Computed values

Task: estimate the r2SCAN+rVV10 result for the reaction N-H* + ZrCp(NMe2)3 → N-Zr(C5H5)(NMe2)2* + HNMe2 (first ligand exchange) on β-Si3N4(0001) terminated with 6.0 NH2 and 6.0 NH groups per nm² (periodic surface cell, 1.50 nm²).
Answer: length of the new Zr-N bond in the product 2.09 Å